Calculated properties

compound	space group	case	functional	remark	result
reaction Ir(acac)(CO)2(g) + N2H4(g) → Ir(s) + 1/2 C2H4(g) + 2 HCN(g) + 4 CO(g) + 7/2 H2(g)	-	acac: acetylacetonate	ωB97M-V with measured sublimation enthalpies	this method missed its lab check	change in enthalpy on reaction, ΔH, at 298 K 4.59 eV
adsorbed O atom on suspended monolayer SnS with the puckered, black-phosphorus-like structure	-	-	HSE06	such sites, shapes and spins missed their lab check	μ_spin, net, at charge +2 0.0 μB; d(O–Sn) to the nearest neighbour at q = +2 1.92 Å; height of the O atom above the outermost atomic plane (q = +2) 1.23 Å; Bader net charge on oxygen in charge state +2 -1.25 e; μ_spin, net, at charge +1 1 μB; d(O–Sn) to the nearest neighbour at q = +1 1.92 Å
fully H-covered Si(110) (one terminal H per top Si)	-	C atom (in C3H9Si; bonded to 3 H and Si; one of 3 alike) of the adsorbed product of the step Si-H* + SiMe3(NMe2) → Si-SiMe3* + HNMe2, coverage 0.80 × 10¹⁴ cm⁻²	HSE06 ΔSCF on r²SCAN+rVV10 geometries	not checked against measurements; the product may have lower forms	ΔBE(C 1s) vs. C bonded to 3 H and 1 Si in Me3SiNMe2(g) -1.02 eV
4H-SiC	P63mc	Co on Si's site, 4H polytype, charge -1, spin 2, on the hexagonal site of Si, about Cs symmetry, nucleus: Co with 4 C at 1.98 to 2.00 Å, part of the defect and with the most spin	DD-PBE0 on HSE06 geometries	transition-metal guests' couplings missed their lab check; the ground state is unsure; the orbital term is left out, and may be large	⁵⁹Co isotropic hyperfine parameter a -80.1 MHz; anisotropic ⁵⁹Co hyperfine parameter b (A∥ = a + 2b) 40.4 MHz
amorphous In-Ga-Zn-O (In:Ga:Zn = 5:1:6)	-	O atom (neighbours Zn at 1.93 Å (which has 5 O), In at 2.16 Å (6 O), In at 2.22 Å (6 O), In at 2.41 Å (6 O)), no defects, quench #4, broadening = 1 eV, energy calibrated to expt. ZnO peak	r²SCAN with half a core hole	such values missed their lab check; a learned potential made the glass	O K-edge absorption threshold (taken at a cross-section of 0.25 Mb) 531.44 eV; centroid energy of the O K-edge absorption spectrum between 528 and 548 eV 538.44 eV; O K-edge XAS peak position (1st of 3 peaks) 533.6 eV; O K-edge photoabsorption peak location (no. 2 of 3) 538.6 eV; O K-edge XANES peak position (peak 3 of 3) 545.5 eV
MoO2F2* dissociation to MoO2F* + F* on B/Mo(110) with 23.2 B atoms/nm²	-	periodic surface cell of 1.12 square nanometres	harmonic transition-state theory on RPBE//rev-vdW-DF2	may be too fast, as any rise to the separated fragments isn't counted	log10 γ at 300 °C, γ = reaction probability per gas-surface collision -10.1
the reaction Ir(CH2CHCH2)(CO)3* + H* → Ir(CO)3* + CH3CHCH2* on Si-terminated IrSi(011) (axes b < a < c)	-	-	harmonic transition-state theory on rev-vdW-DF2	this method missed its lab check on barriers; a much lower path may exist; DFT didn't follow the whole path	log10 of the forward rate constant in site⁻¹ s⁻¹ at 200 °C and unit coverages -4.9; log10 of the forward rate constant in site⁻¹ s⁻¹ at 300 °C and unit coverages -1.8; log10 of the forward rate constant in site⁻¹ s⁻¹ at 400 °C and unit coverages 0.5; log10(k_rev/s⁻¹) at 300 °C, per site at unit coverages -9.2
hexagonal BN	-	Be dopant on a B site	DD-RSH-CAM	a lower state may be missing; this method missed its lab check on levels	emission linewidth at 300 K for electron capture by the 0 charge state 0.68 eV
AlN(10-10) surface without adsorbates	-	reaction Si (adatom) + Al (top layer) → Si (top layer) + Al (adatom) (incorporation of an adatom), 1.23 nm² simulation cell	HSE06-D3(BJ)//r²SCAN+rVV10	not checked against measurements	ΔE_inc (negative if favourable) 0.12 eV
hydroxylated (101) surface of α-cristobalite SiO2, 4.9 OH nm⁻², all single silanols	-	reaction O-AlCl2* + H2O + H2O → O-AlCl(OH)* + HCl + H2O (co-reactant's ligand exchange; following O-H* + AlCl3 → O-AlCl2* + HCl; the grafted Al is bonded to one O and one OH of the surface), 1.63 nm² simulation cell	r²SCAN+rVV10	-	zero-point correction to the co-adsorption energy of both molecules before reaction 0.20 eV; difference in zero-point energy between the separated products and the separated reactants (products minus reactants) -0.06 eV
amorphous In-Ga-Zn-O (In:Ga:Zn = 3:1:1)	-	O atom (bonded to 3 In and 1 Ga; 1.86 Å from the defect) at an O vacancy (charge +2; the missing O was bonded to 2 In and 1 Ga; nearest metals Ga at 1.9 Å, In at 2.2 Å, In at 2.2 Å, In at 3.4 Å and In at 3.8 Å)	r2SCAN	not checked against measurements; a learned potential made the glass; includes a lasting rearrangement of the glass; without the cell's charged background, about 0.2 eV higher per unit of positive charge; with the core hole its sign may differ	initial-state O 1s core-level shift (CLS) from the mean O binding energy in the defect-free film 0.99 eV; initial-state contribution to the O 1s binding energy shift, referenced to the same atom with no defect present 0.56 eV
H interstitial near the interface of SiO2 and Si0.75Ge0.25(001) strained to Si	-	d = 5.6 Å from interface 1 into a-SiO2, bonding: 1 O (q = +1), 1 Si (q = -1)	r2SCAN	one site in one model; one charge is only metastable; its depth differs with its charge; the same calculation in HSE06 missed its lab check	E(0/-1) − E_V, with E_V of Si0.75Ge0.25 -0.22 eV
decomposition of surface-bound HCHO to surface-bound CH2 and oxygen adatom on Cu(111)	-	-	RPBE//rev-vdW-DF2	not checked against measurements	reaction energy with each species adsorbed separately 0.58 eV
0.25 ML O(hcp)/Ru(0001)-(2×2)	-	N atom (bonded to 3 C and Al) of intact adsorbed AlH3(NMe3), coverage 0.99 × 10¹⁴ cm⁻²	PBEsol ΔSCF on r²SCAN+rVV10 geometries	its lab check passed, but had no case like this; at best metastable, as a reacted form is lower; the hole is probably overscreened in this small cell	N 1s core-level binding energy relative to E_F (calibrated against one experimental peak) 400.29 eV
Zr2Al	I4/mcm	r2SCAN structure	LAK + Boltzmann transport with a constant mean free path	the same calculation in r2SCAN missed its lab check	ordinary Hall coefficient R_0 at 295 K in a weak field parallel to a (negative for electron-like carriers) -0.033 ×10⁻¹⁰ m³/C; 295 K low-field ordinary Hall coefficient (B along c, electrons negative, holes positive) 3.11 ×10⁻¹⁰ m³/C; direction-averaged ordinary low-field Hall coefficient R_H at 295 K (negative for electrons) 1.01 ×10⁻¹⁰ m³/C
amorphous Al2O3 surface with OH at an areal density of 7.2 nm⁻²	-	surface Al atom (bonded to 5 O, and to O of the adsorbate; 1.9 Å below the adsorbate-free surface's top heavy atom) beside intact adsorbed tBuCOOH, coverage 0.90 × 10¹⁴ cm⁻²	HSE06 ΔSCF on r²SCAN+rVV10 geometries	one small patch, and a learned potential made the glass; the surface is metastable, as it has a lower form	ΔBE(Al 2p3/2) vs. the substrate peak 0.84 eV
InGaZnO4 quenched into the amorphous state at 3 K ps⁻¹	-	O atom (bonded to 1 Ga and 2 Zn; 3.63 Å from the defect) at interstitial H (charge -1; as a hydroxyl; nearest metals Ga at 2.4 Å, In at 2.4 Å, Zn at 2.4 Å, In at 2.7 Å and Ga at 3.4 Å)	LAK on r²SCAN geometries	such values missed their lab check; a learned potential made the glass; metals trap two of the electrons, and in HSE06 such forms are almost never as stable as charge +1; includes a lasting rearrangement of the glass	¹⁷O NMR quadrupolar coupling parameter C_Q 2.80 MHz
zincite (ZnO)	-	vacant Zn site, net spin moment: 3 μB for charge +1, 2 μB for charge 0	HSE06	such values missed their lab check	Franck–Condon energy E_FC in final charge state +1, from the ground-state geometry of initial charge state 0 0.56 eV; mean number of phonons emitted (Huang–Rhys factor) on relaxing in charge state +1 from the charge 0 geometry 18; accepting-mode phonon energy ħΩ for charge state +1, along the +1/0 configuration coordinate 23 meV; Franck–Condon energy E_FC in final charge state 0, from the ground-state geometry of initial charge state +1 0.63 eV; mean number of phonons emitted (Huang–Rhys factor) on relaxing in charge state 0 from the charge +1 geometry 18; accepting-mode phonon energy ħΩ for charge state 0, along the +1/0 configuration coordinate 28 meV
aqueous Si–N hydrolysis of the Si(NH2)2F-NHSiH3 cluster model of SiN_x with water as the attacking species	-	1 further explicit water, in pure water, associative path	LC-ωPBE-D3(BJ)/SMD//B3LYP-D4	this method missed its lab check; ωB97M-V's Si-N barriers are far below those from measured etch rates	Δ‡G at 25 °C (greatest increase from the reactants or any preceding local minimum) 68.9 kJ mol⁻¹; log10(k_Eyring/s⁻¹) per bond at 25 °C in pure water 0.7
the reaction SiH2N(C(CH3)(NCH3))(CH3)* → SiHN(C(CH3)(NCH3))(CH3)* + H* on Ni/Si-terminated NiSi(111)	-	-	RPBE//rev-vdW-DF2	the barrier may be too low, as DFT didn't follow the whole path	intrinsic activation energy of the surface step, from the adsorbed reactant 0.50 eV
process e⁻ + AlCl(NH3) → AlCl⁻ + NH3 (DEA, gas phase)	-	-	PBE0-D3(BJ)//ωB97X-D3(BJ)	not checked against measurements	thermochemical onset at 0 K 0.23 eV
adsorbate-free rutile-type SnO2(110)	-	reaction Sn(acac)4* + 4 H* (on O) → Sn vacancy holding 4 H + Sn(acac)4(g) at a top Sn atom (originally bonded to 5 O), in-plane supercell area: 1.29 nm2	r²SCAN+rVV10	not checked against measurements; a state may be metastable; crowded by its periodic images; sensitive to the slab's thickness	ΔE_des of the etch product 4.12 eV
the intermediate in the aqueous cleavage of the Si-H bond of Si(OSiH3)2(SiH3)-H (a cluster model of silicon's native oxide) by HF	-	3 further explicit waters, etchant at 1 mol/L, associative path; at this point: adduct	B3LYP-D4/C-PCM	-	Si–H(leaving group) distance 1.488 Å; new-bond length d(Si–F) 1.763 Å; angle between the newly formed bond and the leaving-group bond 89 deg
gas-phase reaction MoCl3(OH)2 → MoCl2(OH)2 + Cl	-	-	PBE0-D3(BJ)	-	Mo-Cl internuclear distance to the outgoing ligand in the undissociated reactant 2.376 Å; sum of Wiberg-Mayer bond orders to the leaving ligand 0.65; inverse compliance constant of the breaking bond 129 N/m; total Bader charge of the departing ligand in the reactant complex -0.59 e; electronic dissociation energy to unrelaxed fragments 316 kJ mol⁻¹
gas-phase reaction La(OEt)3 → La(OEt)2 + OEt	-	-	ωB97M-V//PBE0-D3(BJ)	not checked against measurements	reaction enthalpy for bond cleavage at 298 K 448.3 kJ mol⁻¹; Gibbs free energy of reaction at 298 K and 1 bar 400 kJ mol⁻¹; Gibbs free energy of reaction at 500 K and 1 bar 363 kJ mol⁻¹; Gibbs free energy of reaction at 700 K and 1 bar 326 kJ mol⁻¹
pristine TiN(100)	-	reaction HfCl4 → HfCl3* + Cl* at a full inhibitor layer of pyridine (bound by pyridine → C5H4N* + ½ H2; 4.5 per nm²), 1.78 nm² slab cell, gas phase at 10 Pa	transition-state theory on rev-vdW-DF2//r²SCAN+rVV10	not checked against measurements; from a constrained structure, not a true saddle; other bonds change too; the inhibitors move aside, over an unknown barrier; the product can fall back, so it assumes a further step that takes 1 s; the top may be a constrained point on the way into the layer; with estimated vibrations	lg(r_net / s⁻¹) per site, competing pathways excluded, T = 150 °C -19.4; lg(r_net / s⁻¹) per site, competing pathways excluded, T = 250 °C -16.9; lg(r_net / s⁻¹) per site, competing pathways excluded, T = 350 °C -16.3
an O vacancy holding two H in amorphous In-Ga-Zn oxide (In:Ga:Zn = 10:1:1)	-	-	DD-PBE0	a learned potential made the glass; not checked against measurements; in r2SCAN it would probably ionise first at some sites	site-to-site variation (standard deviation) of the lowest single-step migration energy, H moving among metals at charge 0 0.30 eV
gaseous Hf(SH)	-	name: (sulfanyl)hafnium	r²SCAN-D4//ωB97X-D3(BJ)	not checked against measurements; the neutral has a lower form	vertical IE 6.65 eV; IP_ad 6.57 eV; vertical electron affinity (VEA) 0.74 eV; adiabatic EA (anion rearranges during geometry optimization) 2.89 eV
one Pt atom on free-standing monolayer h-BN with a V_B + 3 O complex (single B vacancy, 3 rim atoms replaced by O)	-	-	HSE06+rVV10 on r²SCAN+rVV10 geometries	not checked against measurements	trans-sheet penetration energy barrier measured from the as-landed position 2.25 eV
amorphous Si3N4 with 4.3 NH2 and 4.3 NH per 100 Å² of surface	-	reaction W(CO)6 → WC6O6* (in which the surface's Si-N bond parts), 1.16 nm² slab cell, gas phase at 10 Pa	transition-state theory on HSE06-D3(BJ)//r²SCAN+rVV10	r2SCAN+rVV10 missed its lab check on sticking probabilities; its edge-sharing tetrahedra may be unusually reactive; one patch of a glass that a learned potential made; the slab has a lower form	log10[k(250 °C)/s⁻¹] for the adsorbed precursor state reacting -0.1
unsupported c-HfO2(111) film (P-43m, 5 cation layers)	-	surface oxygen replaced by fluorine (2 F per O), 2 O exchanged per side per 44 Å²	r²SCAN+rVV10	not checked against measurements; the film left that phase as it relaxed, and what it became depends on the search	bond length averaged over cation layer 1 as counted from each of the two surfaces 2.062 Å; bond length averaged over cation layer 2 as counted from each of the two surfaces 2.102 Å; bond length averaged over cation layer 3 as counted from each of the two surfaces 2.104 Å
dissociation of adsorbed Al(CH3CH(CH2)CH3)(Cp) into adsorbed Al(CH3CH(CH2)CH3) and adsorbed Cp on the Al/Rh-terminated RhAl(110) surface	-	-	RPBE//rev-vdW-DF2	-	intrinsic activation energy of the surface step, from the adsorbed reactant 0.16 eV